Relaxed structures from a DFT study of an N vacancy near the interface of SiO2 on the polar faces of Al0.25Ga0.75N

They can include metastable forms and reference structures, such as a clean host or a free molecule. Learned potentials proposed many of the starting structures, and made any amorphous part.

A periodic cell (Al20Ga59H6N74O73Si33, net moment 1 μB), relaxed in r2SCAN:
265
Lattice="11.4786 0 0 -0.4415 11.4701 0 0.8757 -0.6175 24.9292" pbc="T T T"
N 2.278 8.837 0.421
N 8.47 7.178 0.494
N 4.598 11.056 0.559
N 9.379 4.157 0.657
N 6.22 4.895 0.719
N 3.273 5.718 0.693
N 0.136 6.445 0.673
N 5.403 7.928 0.658
N 1.852 0.412 0.841
N 7.199 1.904 0.837
N 1.011 3.394 0.819
N 10.733 9.559 0.816
N 7.76 10.32 0.818
N 10.352 1.134 0.902
N 4.107 2.699 0.928
Ga 8.006 5.402 1.235
Ga 1.897 7.029 1.237
Ga 10.271 7.709 1.211
Ga 4.071 9.293 1.187
Ga 6.768 0.085 1.315
Ga 3.718 0.848 1.274
Ga 11.131 4.698 1.307
Ga 7.191 8.514 1.288
Al 1.029 10.063 1.253
Al 0.571 1.658 1.43
Ga 8.987 2.392 1.37
Ga 2.761 3.978 1.4
Al 4.996 6.173 1.351
Al 9.464 10.853 1.399
Ga 5.884 3.171 1.47
N 8.004 5.447 3.22
N 1.948 7.012 3.229
N 10.249 7.719 3.188
N 7.128 8.483 3.232
N 4.08 9.224 3.19
N 1.077 9.982 3.172
N 6.747 0.093 3.266
N 3.699 0.857 3.251
N 0.604 1.649 3.294
N 8.946 2.411 3.313
N 2.782 4.001 3.334
N 11.145 4.692 3.254
N 4.978 6.219 3.255
N 9.42 10.795 3.273
N 5.878 3.211 3.381
Ga 1.924 0.329 3.845
Ga 0.141 6.481 3.846
Al 5.392 7.988 3.842
Ga 10.756 9.501 3.825
Ga 10.296 1.129 3.883
Ga 7.18 1.883 3.928
Ga 4.093 2.656 3.916
Ga 1.008 3.442 3.919
Ga 9.367 4.214 3.892
Al 6.288 4.977 3.899
Al 3.235 5.748 3.888
Ga 8.485 7.22 3.86
Al 2.357 8.759 3.853
Ga 7.634 10.274 3.868
Ga 4.544 11.021 3.875
N 1.909 0.337 5.796
N 10.285 1.121 5.815
N 9.415 4.224 5.839
N 6.286 4.975 5.797
N 3.202 5.752 5.796
N 0.162 6.451 5.822
N 8.485 7.24 5.811
N 5.375 8.027 5.757
N 2.379 8.737 5.785
N 10.741 9.508 5.773
N 7.589 10.305 5.82
N 4.57 11.009 5.84
N 7.157 1.855 5.862
N 4.081 2.649 5.857
N 0.971 3.454 5.852
Al 6.739 0.095 6.412
Ga 3.679 0.839 6.444
Ga 0.581 1.631 6.42
Ga 8.949 2.409 6.411
Al 11.155 4.7 6.428
Al 1.901 6.982 6.403
Ga 10.266 7.732 6.408
Al 4.112 9.267 6.428
Ga 1.023 10.022 6.411
Ga 9.394 10.788 6.379
Ga 5.856 3.19 6.473
Ga 2.757 3.955 6.452
Ga 8.043 5.459 6.488
Ga 4.975 6.248 6.491
Ga 7.141 8.504 6.453
N 6.763 0.127 8.289
N 8.949 2.405 8.328
N 11.153 4.672 8.314
N 1.903 6.964 8.312
N 9.392 10.779 8.309
N 3.649 0.872 8.4
N 0.606 1.589 8.357
N 5.816 3.228 8.435
N 2.789 3.908 8.4
N 7.989 5.433 8.441
N 10.225 7.746 8.352
N 7.09 8.474 8.419
N 4.146 9.257 8.357
N 1.015 10.072 8.384
N 5.018 6.25 8.494
Al 1.91 0.371 8.948
Ga 10.267 1.108 8.911
Ga 0.084 6.467 8.916
Ga 2.357 8.762 8.894
Ga 7.62 10.28 8.922
Ga 7.185 1.92 8.967
Al 4.082 2.645 8.976
Ga 0.997 3.391 9.013
Ga 9.383 4.175 8.996
Ga 3.237 5.681 9.044
Ga 10.686 9.519 8.968
Ga 4.593 11.078 9.034
Al 6.278 4.951 9.13
Ga 8.465 7.225 9.066
Al 5.378 8.02 9.127
N 10.233 1.12 10.813
N 4.044 2.602 10.825
N 11.573 6.489 10.837
N 7.615 10.277 10.835
N 1.872 0.36 10.854
N 7.223 1.909 10.909
N 9.39 4.108 10.914
N 2.275 8.7 10.86
N 0.951 3.297 10.962
N 3.153 5.708 11.043
N 8.47 7.22 11.005
N 10.665 9.545 10.96
N 6.271 4.932 11.104
N 5.282 8.085 11.115
Al 1.803 6.934 11.226
Ga 0.977 10.051 11.255
Ga 6.692 0.108 11.362
Ga 3.758 0.78 11.512
Al 0.488 1.522 11.485
Al 8.975 2.368 11.511
Ga 11.16 4.666 11.508
Ga 9.335 10.847 11.477
Ga 5.79 3.066 11.581
Ga 7.168 8.53 11.63
Ga 2.718 3.816 11.669
Ga 8.129 5.401 11.685
Ga 10.248 7.724 11.707
Ga 4.93 6.193 11.829
Al 3.832 9.09 11.845
O 6.71 -0.284 13.118
O 11.647 0.904 13.087
O 5.357 2.183 13.133
O 9.277 2.169 13.209
H 2.771 3.761 13.192
O 11.414 5.177 13.23
H 10.483 7.88 13.212
O 2.937 9.074 13.334
O 8.735 5.315 13.392
O 7.542 8.863 13.389
O 8.956 11.081 13.605
O 4.93 6.288 13.66
Si 10.251 1.087 13.892
Si 7.402 10.368 13.923
Si 10.131 5.256 14.2
Si 5.37 2.395 14.722
O 6.467 3.581 14.965
Si 3.138 9.184 14.955
O 4.24 10.345 15.065
O 3.85 2.72 15.186
O 10.257 3.99 15.2
Si 4.31 6.332 15.156
O 10.181 6.546 15.22
O 3.102 5.232 15.254
O 10.665 1.444 15.413
O 3.639 7.763 15.469
O 6.906 10.47 15.459
O 5.848 1.147 15.627
O 1.263 3.203 15.638
Si 2.785 3.745 15.827
O 1.814 9.515 15.835
Si 5.431 11.035 15.902
Si 11.171 2.916 15.956
O 7.953 5.49 16.082
Si 7.3 3.998 16.276
O 5.359 6.225 16.411
Si 9.086 6.637 16.393
O 8.662 8.211 16.59
O 10.874 9.694 16.721
O 8.341 2.872 16.788
Si 0.934 9.412 17.197
O 3.067 3.801 17.4
Si 9.439 9.373 17.426
O 5.105 10.658 17.429
O 10.816 2.981 17.548
O 6.223 4.074 17.497
O 8.509 10.677 17.719
Si 5.791 5.592 17.855
O 9.66 6.215 17.852
O 1.041 7.969 17.974
Si 9.287 2.878 18.117
O 1.437 10.568 18.244
O 7.093 6.201 18.657
Si 3.194 4.621 18.765
O 4.51 5.575 18.828
O 1.914 5.59 18.929
O 9.873 8.885 18.915
Si 5.455 -0.366 18.976
O 9.119 1.522 18.961
Si 8.63 5.723 19.009
Si 8.513 0.036 19.072
O 4.482 0.929 19.121
O 8.833 4.111 19.083
O 6.942 0.12 19.34
Si 1.456 7.094 19.294
Si 1.694 -0.361 19.772
O 3.351 3.447 19.846
O 4.523 9.793 19.819
O 2.091 1.189 19.989
O 2.711 7.847 19.98
Si 3.57 1.873 20.094
Si 9.989 9.811 20.247
O 11.203 10.867 20.206
O 9.07 6.412 20.396
O 11.718 6.871 20.366
O 8.669 10.72 20.364
Si 3.33 9.147 20.713
O 2.178 10.278 20.805
Si 10.326 7.103 21.142
O 10.161 8.695 21.382
O 4.335 1.908 21.513
O 5.774 -0.254 22.075
O 3.665 8.69 22.246
Si 5.242 1.161 22.592
O 10.207 6.469 22.667
O 6.166 8.627 23.124
O 5.339 4.175 23.211
O 1.565 7.307 23.204
O 8.777 4.106 23.346
O 11.498 4.228 23.262
O 2.742 4.707 23.314
O 6.444 1.933 23.367
O 10.165 1.903 23.362
O 7.414 6.249 23.378
O 8.186 -0.565 23.547
O 1.534 0.88 23.464
O 4.686 6.601 23.506
O 8.734 8.325 23.543
Si 2.692 8.386 23.526
Ga 6.002 10.36 23.502
Ga 1.17 5.57 23.644
O 1.978 9.861 23.649
O 10.323 10.35 23.603
O 4.118 0.647 23.727
Ga 7.014 3.721 23.701
Si 8.968 6.744 23.686
Ga 11.268 0.593 23.849
Si 10.198 3.451 23.767
Si 4.194 5.074 23.817
Si 6.155 7.228 23.807
Si 2.698 -0.057 24.009
Si 8.848 9.854 23.976
H 8.032 1.261 24.74
H 1.916 2.768 24.722
H 11.557 9.029 24.723
H 5.075 2.133 24.844

A periodic cell (Al20Ga59H6N74O73Si33, charge +1), relaxed in r2SCAN:
265
Lattice="11.4786 0 0 -0.4415 11.4701 0 0.8757 -0.6175 24.9292" pbc="T T T"
N 2.271 8.83 0.431
N 8.464 7.17 0.491
N 4.59 11.05 0.568
N 9.371 4.149 0.666
N 6.213 4.889 0.729
N 3.266 5.712 0.698
N 0.128 6.439 0.678
N 5.395 7.923 0.664
N 7.191 1.896 0.85
N 1.003 3.388 0.826
N 10.723 9.552 0.824
N 7.75 10.312 0.826
N 1.844 0.406 0.853
N 10.342 1.127 0.912
N 4.101 2.692 0.943
Ga 8 5.398 1.233
Ga 1.889 7.022 1.235
Ga 10.262 7.702 1.208
Ga 4.064 9.287 1.187
Ga 6.76 0.075 1.318
Ga 3.711 0.841 1.275
Ga 11.123 4.692 1.306
Ga 7.186 8.505 1.286
Al 1.019 10.056 1.252
Al 0.561 1.651 1.432
Ga 8.98 2.385 1.375
Ga 2.753 3.972 1.399
Al 4.989 6.167 1.352
Al 9.454 10.847 1.402
Ga 5.879 3.165 1.475
N 7.999 5.442 3.224
N 1.939 7.005 3.233
N 10.24 7.712 3.193
N 7.121 8.477 3.239
N 4.072 9.218 3.203
N 1.067 9.975 3.178
N 6.738 0.084 3.28
N 3.691 0.849 3.266
N 0.593 1.641 3.301
N 8.937 2.402 3.325
N 2.773 3.994 3.339
N 11.136 4.684 3.259
N 4.971 6.213 3.259
N 9.409 10.788 3.282
N 5.874 3.202 3.393
Ga 1.911 0.32 3.838
Ga 0.132 6.474 3.84
Al 5.388 7.98 3.839
Al 2.346 8.75 3.848
Ga 10.745 9.493 3.824
Ga 10.287 1.12 3.886
Ga 7.174 1.871 3.932
Ga 4.086 2.653 3.908
Ga 0.998 3.434 3.914
Ga 9.358 4.206 3.891
Al 6.283 4.972 3.894
Al 3.228 5.743 3.881
Ga 8.478 7.214 3.859
Ga 7.625 10.266 3.874
Ga 4.537 11.012 3.877
N 1.894 0.328 5.801
N 10.276 1.11 5.827
N 9.405 4.213 5.845
N 6.284 4.97 5.797
N 3.196 5.749 5.794
N 0.151 6.443 5.825
N 8.478 7.237 5.818
N 5.372 8.019 5.763
N 2.366 8.727 5.789
N 10.731 9.503 5.781
N 7.579 10.301 5.84
N 7.152 1.839 5.878
N 4.076 2.649 5.862
N 0.962 3.442 5.852
N 4.558 11.001 5.869
Al 6.734 0.086 6.424
Ga 3.656 0.845 6.409
Ga 0.57 1.624 6.419
Ga 8.945 2.4 6.413
Ga 2.743 3.955 6.433
Al 11.146 4.689 6.42
Al 1.888 6.97 6.394
Ga 10.259 7.726 6.407
Al 4.097 9.244 6.409
Ga 1.012 10.011 6.407
Ga 9.387 10.778 6.389
Ga 5.859 3.187 6.457
Ga 8.041 5.455 6.485
Ga 4.971 6.238 6.481
Ga 7.137 8.498 6.459
N 6.726 0.112 8.343
N 8.94 2.389 8.338
N 11.149 4.654 8.31
N 1.893 6.948 8.309
N 9.379 10.769 8.33
N 3.621 0.888 8.402
N 0.6 1.577 8.367
N 5.827 3.227 8.424
N 2.777 3.91 8.383
N 7.992 5.431 8.445
N 10.221 7.744 8.356
N 7.086 8.475 8.435
N 4.128 9.233 8.361
N 1.012 10.06 8.392
N 5.017 6.242 8.493
Al 1.883 0.352 8.944
Ga 10.262 1.098 8.921
Al 4.088 2.684 8.929
Ga 0.069 6.451 8.902
Ga 2.332 8.734 8.896
Ga 4.527 11.053 8.87
Ga 7.178 1.922 8.977
Ga 0.994 3.383 9.01
Ga 9.382 4.166 8.992
Ga 3.234 5.674 9.028
Ga 10.685 9.511 8.982
Ga 7.614 10.271 8.954
Al 6.286 4.948 9.123
Ga 8.466 7.221 9.069
Al 5.383 8.002 9.127
N 10.267 1.108 10.825
N 4.075 2.637 10.781
N 11.559 6.467 10.822
N 1.944 0.332 10.884
N 7.248 1.933 10.926
N 9.405 4.105 10.91
N 2.275 8.648 10.868
N 7.615 10.292 10.875
N 0.968 3.281 10.964
N 3.159 5.687 11.031
N 8.476 7.227 11.011
N 10.696 9.543 10.979
N 6.288 4.923 11.099
N 5.297 8.073 11.114
Ga 3.854 0.779 11.17
Al 1.789 6.884 11.2
Ga 1.014 10.022 11.317
Ga 6.849 0.19 11.52
Al 0.525 1.51 11.505
Al 9.022 2.377 11.519
Ga 11.171 4.653 11.511
Ga 9.372 10.838 11.506
Ga 5.799 3.077 11.603
Ga 2.728 3.805 11.667
Ga 8.146 5.401 11.683
Ga 10.259 7.711 11.714
Ga 7.178 8.525 11.66
Ga 4.939 6.163 11.811
Al 3.829 8.996 11.841
O 11.671 0.873 13.095
O 5.342 2.115 13.109
O 6.749 -0.295 13.217
O 9.294 2.131 13.211
H 2.828 3.725 13.183
O 11.448 5.184 13.223
H 10.508 7.873 13.215
O 2.921 9.361 13.277
O 8.771 5.308 13.376
O 7.558 8.84 13.419
O 4.945 6.282 13.629
O 8.995 11.05 13.63
Si 10.28 1.067 13.912
Si 7.454 10.332 13.993
Si 10.162 5.261 14.197
Si 5.381 2.361 14.708
O 6.481 3.559 14.9
Si 3.122 9.253 14.921
Si 4.269 6.343 15.105
O 4.346 10.259 15.112
O 3.867 2.687 15.188
O 10.28 3.984 15.178
O 3.124 5.189 15.22
O 10.198 6.553 15.207
O 3.468 7.734 15.242
O 10.681 1.44 15.426
O 6.973 10.457 15.525
O 5.878 1.122 15.614
O 1.277 3.183 15.641
Si 2.803 3.718 15.83
O 1.839 9.604 15.841
Si 5.488 11.021 15.949
Si 11.182 2.92 15.965
O 7.933 5.535 16.018
Si 7.289 4.038 16.217
O 5.296 6.356 16.383
Si 9.086 6.662 16.367
O 8.694 8.243 16.572
O 10.894 9.735 16.724
O 8.322 2.924 16.77
Si 0.952 9.456 17.205
O 3.07 3.807 17.4
O 6.168 4.148 17.392
Si 9.461 9.4 17.432
O 10.798 3.01 17.545
O 5.136 10.685 17.471
O 8.524 10.697 17.737
Si 5.763 5.661 17.798
O 9.642 6.217 17.823
O 1.065 7.998 17.953
Si 9.262 2.914 18.107
O 1.456 10.596 18.263
O 7.077 6.241 18.6
Si 3.198 4.643 18.76
O 4.502 5.614 18.793
O 9.101 1.555 18.945
O 1.915 5.611 18.919
O 9.897 8.907 18.918
Si 5.473 -0.35 19.022
Si 8.604 5.753 18.985
Si 8.527 0.059 19.088
O 8.794 4.14 19.073
O 4.499 0.945 19.158
Si 1.452 7.115 19.283
O 6.96 0.131 19.385
Si 1.713 -0.331 19.792
O 3.38 3.477 19.848
O 4.535 9.795 19.838
O 2.098 1.224 19.998
O 2.691 7.875 19.989
Si 3.579 1.902 20.113
O 11.227 10.879 20.228
O 11.698 6.885 20.337
Si 10.009 9.829 20.256
O 9.044 6.449 20.367
O 8.7 10.753 20.376
Si 3.331 9.162 20.727
O 2.204 10.318 20.826
Si 10.31 7.115 21.124
O 10.16 8.705 21.386
O 4.323 1.934 21.543
O 5.762 -0.242 22.081
O 3.66 8.693 22.258
Si 5.231 1.169 22.609
O 10.187 6.461 22.642
O 6.158 8.627 23.132
O 5.337 4.178 23.215
O 1.557 7.302 23.21
O 11.489 4.225 23.273
O 2.735 4.699 23.321
O 6.434 1.932 23.393
O 10.152 1.898 23.372
O 8.771 4.11 23.36
O 7.402 6.245 23.38
O 1.525 0.876 23.48
O 4.673 6.602 23.514
O 8.726 8.318 23.548
Si 2.685 8.38 23.532
Ga 5.994 10.36 23.5
O 8.177 -0.568 23.559
Ga 1.164 5.564 23.644
O 10.315 10.343 23.618
O 4.11 0.641 23.743
Ga 7.008 3.721 23.706
Si 8.96 6.735 23.676
O 1.966 9.853 23.667
Si 10.19 3.446 23.774
Si 4.187 5.07 23.819
Si 6.145 7.225 23.809
Ga 11.257 0.589 23.853
Si 2.689 -0.063 24.017
Si 8.839 9.847 23.98
H 1.907 2.759 24.729
H 11.545 9.026 24.731
H 8.024 1.254 24.753
H 5.077 2.125 24.859

A periodic cell (Al20Ga59H6N74O73Si33, charge +2, net moment 1 μB), relaxed in r2SCAN:
265
Lattice="11.4786 0 0 -0.4415 11.4701 0 0.8757 -0.6175 24.9292" pbc="T T T"
N 8.473 7.163 0.498
N 2.281 8.826 0.467
N 4.604 11.051 0.595
N 9.387 4.144 0.695
N 3.277 5.705 0.732
N 0.144 6.435 0.714
N 5.399 7.922 0.702
N 6.22 4.882 0.759
N 1.864 0.4 0.877
N 10.358 1.119 0.939
N 7.208 1.889 0.879
N 1.018 3.381 0.857
N 10.736 9.547 0.855
N 7.764 10.312 0.853
N 4.114 2.68 0.967
Ga 10.273 7.697 1.233
Ga 4.076 9.29 1.22
Ga 6.773 0.069 1.348
Ga 3.726 0.832 1.308
Ga 11.139 4.688 1.339
Ga 8.012 5.393 1.251
Ga 1.903 7.018 1.272
Ga 7.2 8.502 1.306
Al 1.033 10.052 1.285
Ga 8.999 2.379 1.402
Ga 2.769 3.964 1.427
Al 5.001 6.162 1.382
Al 9.469 10.841 1.435
Al 0.578 1.642 1.457
Ga 5.894 3.158 1.5
N 10.263 7.709 3.225
N 4.093 9.215 3.245
N 1.089 9.969 3.212
N 6.762 0.073 3.318
N 3.714 0.839 3.305
N 0.616 1.629 3.329
N 11.161 4.679 3.294
N 8.022 5.439 3.251
N 4.991 6.208 3.292
N 1.96 7.001 3.271
N 7.145 8.471 3.265
N 9.436 10.78 3.318
N 8.965 2.392 3.356
N 5.898 3.195 3.422
N 2.795 3.988 3.371
Ga 1.932 0.309 3.869
Ga 10.314 1.11 3.922
Ga 4.109 2.646 3.929
Ga 1.019 3.421 3.94
Ga 9.38 4.2 3.913
Al 6.308 4.968 3.916
Al 3.248 5.739 3.912
Ga 0.154 6.47 3.873
Ga 8.503 7.211 3.887
Al 5.413 7.975 3.865
Al 2.367 8.745 3.885
Ga 10.774 9.488 3.862
Ga 7.656 10.255 3.904
Ga 4.563 11.004 3.914
Ga 7.202 1.864 3.952
N 1.925 0.314 5.834
N 6.316 4.966 5.825
N 3.222 5.748 5.833
N 5.405 8.013 5.796
N 2.394 8.72 5.832
N 10.779 9.5 5.827
N 10.314 1.095 5.871
N 7.19 1.83 5.903
N 4.107 2.644 5.885
N 0.989 3.423 5.882
N 9.434 4.203 5.87
N 0.179 6.439 5.867
N 8.511 7.239 5.854
N 7.625 10.288 5.881
N 4.594 10.991 5.935
Al 6.79 0.079 6.441
Ga 3.674 0.847 6.425
Ga 8.983 2.389 6.436
Ga 2.769 3.947 6.444
Al 11.177 4.679 6.435
Al 1.915 6.97 6.439
Ga 10.293 7.732 6.448
Al 4.122 9.219 6.439
Ga 9.434 10.763 6.44
Ga 0.609 1.605 6.465
Ga 5.894 3.177 6.462
Ga 8.078 5.454 6.5
Ga 5.002 6.235 6.503
Ga 7.165 8.491 6.498
Ga 1.056 10.007 6.474
N 11.183 4.639 8.325
N 6.793 0.102 8.38
N 3.668 0.882 8.43
N 0.66 1.545 8.425
N 8.983 2.369 8.368
N 5.867 3.212 8.431
N 2.807 3.895 8.393
N 1.924 6.95 8.37
N 10.262 7.764 8.406
N 4.161 9.215 8.415
N 9.441 10.746 8.393
N 8.04 5.437 8.463
N 5.053 6.242 8.528
N 7.106 8.471 8.489
N 1.089 10.062 8.473
Ga 4.568 11.051 8.728
Al 4.124 2.672 8.928
Ga 0.082 6.437 8.911
Ga 10.313 1.083 8.956
Ga 7.217 1.92 8.988
Ga 1.025 3.366 9.022
Ga 9.418 4.154 8.993
Ga 3.27 5.654 9.021
Ga 2.38 8.729 9.009
Ga 7.674 10.25 8.999
Al 1.965 0.344 9.059
Al 6.331 4.936 9.098
Ga 8.503 7.233 9.098
Ga 10.781 9.516 9.077
Al 5.406 7.999 9.2
N 4.105 2.725 10.769
N 11.553 6.434 10.833
N 10.304 1.096 10.866
N 9.429 4.089 10.91
N 7.693 10.261 10.935
N 2.046 0.355 11.025
N 7.272 1.935 10.961
N 0.983 3.271 10.977
N 3.189 5.67 11.034
N 8.509 7.25 11.046
N 2.328 8.569 10.992
N 6.351 4.888 11.056
Al 1.788 6.83 11.145
N 10.842 9.56 11.086
N 5.301 8.037 11.242
Al 9.061 2.376 11.541
Ga 11.181 4.632 11.516
Ga 9.469 10.812 11.544
Ga 6.997 0.185 11.554
Ga 3.798 1.066 11.604
Al 0.55 1.508 11.564
Ga 5.829 3.079 11.575
Ga 8.179 5.403 11.638
Ga 1.19 10.027 11.62
Ga 2.72 3.856 11.659
Ga 5.008 6.089 11.746
Ga 10.314 7.717 11.741
Ga 7.2 8.509 11.745
Al 3.751 8.671 12.192
O 5.045 1.978 13.043
O 11.68 0.865 13.156
O 9.299 2.107 13.232
H 2.77 3.661 13.168
O 11.436 5.136 13.24
O 2.592 9.853 13.169
O 6.821 -0.151 13.275
O 8.743 5.307 13.339
H 10.535 7.842 13.251
O 7.472 8.894 13.513
O 5.086 5.871 13.566
O 9.015 11.04 13.757
Si 10.28 1.063 13.967
O 3.578 7.837 14.068
Si 7.451 10.395 14.078
Si 10.124 5.261 14.164
Si 5.197 2.348 14.659
O 6.433 3.427 14.689
Si 3.027 9.326 14.691
Si 4.215 6.38 14.809
O 4.363 10.136 14.942
O 3.758 2.91 15.127
O 2.935 5.418 15.099
O 10.127 3.997 15.159
O 10.165 6.563 15.157
O 10.659 1.481 15.474
O 5.55 1.09 15.598
O 1.143 3.332 15.6
O 6.884 10.555 15.589
Si 2.65 3.923 15.747
O 7.779 5.663 15.809
O 1.997 9.2 15.883
Si 5.343 10.995 15.915
Si 11.068 2.996 15.976
Si 7.137 4.153 15.984
O 5.008 6.724 16.204
Si 8.991 6.714 16.247
O 8.708 8.321 16.459
O 11.044 9.6 16.649
O 8.109 3.085 16.7
O 5.873 4.399 16.978
Si 1.043 9.252 17.241
O 2.89 4.028 17.307
Si 9.566 9.409 17.328
O 4.853 10.573 17.373
O 10.608 3.118 17.533
Si 5.577 5.884 17.556
O 8.76 10.799 17.567
O 9.473 6.216 17.708
Si 9.046 3.026 18.037
O 1.087 7.81 17.989
O 1.579 10.425 18.237
O 6.919 6.361 18.376
O 4.386 5.765 18.626
Si 3.186 4.669 18.737
O 8.84 1.635 18.805
O 9.919 8.918 18.833
Si 8.568 0.057 18.904
Si 8.411 5.839 18.878
Si 5.017 10.948 18.948
O 8.543 4.223 19.021
O 7.014 -0.216 19.099
O 4.643 0.857 19.187
O 1.888 5.502 19.202
Si 1.392 7.024 19.405
O 3.599 3.411 19.643
Si 1.806 -0.379 19.732
O 2.187 1.193 19.821
O 4.538 9.65 19.811
Si 3.674 1.85 20.04
O 2.572 7.862 20.11
O 8.861 6.551 20.25
Si 10.031 9.852 20.171
O 11.323 10.81 20.156
O 8.798 10.875 20.225
O 11.546 6.857 20.328
Si 3.331 9.127 20.771
O 2.298 10.371 20.835
Si 10.142 7.134 21.066
O 10.037 8.734 21.319
O 4.296 1.916 21.526
O 5.779 -0.244 22.063
O 3.671 8.685 22.3
Si 5.222 1.161 22.596
O 10.05 6.442 22.554
O 5.338 4.183 23.235
O 1.561 7.297 23.243
O 6.148 8.632 23.174
O 11.46 4.277 23.292
O 6.418 1.927 23.389
O 10.182 1.905 23.394
O 8.763 4.098 23.399
O 2.739 4.679 23.354
O 7.371 6.241 23.413
O 1.537 0.87 23.508
Ga 6 10.374 23.508
O 8.187 -0.568 23.577
O 4.655 6.604 23.555
O 8.721 8.318 23.578
Si 2.692 8.37 23.573
O 10.325 10.338 23.632
O 4.122 0.621 23.741
Ga 7.002 3.707 23.729
Ga 1.181 5.561 23.68
Si 8.927 6.729 23.685
O 1.97 9.843 23.692
Si 10.194 3.452 23.801
Si 6.127 7.229 23.848
Ga 11.269 0.582 23.88
Si 4.188 5.064 23.854
Si 2.701 -0.073 24.039
Si 8.848 9.847 24.003
H 8.045 1.243 24.782
H 1.925 2.753 24.76
H 11.56 9.024 24.762
H 5.089 2.103 24.881
